DFT results

r2SCAN run on DyAuIn (space group P-62m) (remark: metallic, and in good metals electrons carry most of the heat) finished: electronic thermal conductivity from the Wiedemann–Franz law at room temperature = 18 W/(m K), Pugh's ratio B/G = 2.32, P-wave velocity V_P = 3.59 km s⁻¹, v_t = 1.88 km s⁻¹, mean sound velocity v_m = 2.10 km s⁻¹, Debye temperature = 221 K, κ_min = 0.51 W/(m K)
r2SCAN run on hexagonal Pt₅Sc (space group No. 189) finished: ρλ along the worst axis = 10.9 ×10⁻¹⁶ Ω m²
r²SCAN+rVV10 run on orthorhombic S₃SrTe (space group No. 62) finished: effective mass of electrons = 0.80 m_e
r2SCAN run on tetragonal In₅Sn₃ (space group No. 123) finished: N(E_F) with SOC = 0.46 per eV per atom
r²SCAN+U+rVV10 run on cubic Cl₆Cs₂SnV (space group No. 225) finished: effective mass of electrons = 1.50 m_e
r2SCAN run on orthorhombic BrO₄Y₃ (space group No. 63) finished: elastic tensor component C11 = 173 GPa, elastic tensor component C12 = 73.4 GPa, elastic tensor component C13 = 67.7 GPa, elastic tensor component C22 = 195 GPa, elastic tensor component C23 = 79.8 GPa, elastic tensor component C33 = 205 GPa
r2SCAN run on tetragonal AsGe₃La₂Pd₄ (space group No. 99) finished: density of states at the Fermi level = 0.44 per eV per atom
r2SCAN run on tetragonal GaPtRhSc (space group No. 119) finished: elastic shear modulus = 73.9 GPa, elastic modulus = 195 GPa, Poisson's ratio = 0.32, density = 11.2 g/cm3, bulk modulus = 178 GPa, A_U = 0.74
r2SCAN run on Nb3Rh2Ir (space group P4/mmm) finished: Nb 4d PDOS per atom integrated over occupied states = 4.1, centre of gravity of the occupied Nb 4d states with respect to the Fermi energy = -2.54 eV, Rh 4d PDOS per atom integrated over occupied states = 8.2, centre of gravity of the occupied Rh 4d states with respect to the Fermi energy = -2.95 eV, Ir 5d PDOS per atom integrated over occupied states = 7.8, centre of gravity of the occupied Ir 5d states with respect to the Fermi energy = -3.30 eV
r²SCAN+rVV10 run on orthorhombic AmCsCuSe₃ (space group No. 63) finished: net magnetization = 0.00 μ_B/atom
r²SCAN+rVV10 run on monoclinic Am₂Cl₈Rb (space group No. 12) finished: density of states at the Fermi level = 0.62 per eV per atom
r2SCAN run on TaVNi (space group Amm2) finished: spectral width of the hyperbolic regime = 0.00 eV, average interband ε₂ between 800 and 2500 nm = 63